Computed values

PET-OMat-S (machine-learned potential) gives a neutral molybdenum-on-tin antisite defect in V3Mo3Sn2 (No. 155) (32-atom cell, from the pure elements) a formation energy E_f of 0.5 eV.
MS0 predicts that the (010) surface of MgZn2S2Te (Imm2) (10.2 Å film) has a valence band maximum below the vacuum level of 5.3 eV.